AgLaSeTe in R-3m, #166, neutral selenium self-interstitial, 32-atom supercell by r2SCAN → largest displacement magnitude among host-lattice atoms 1.194 Å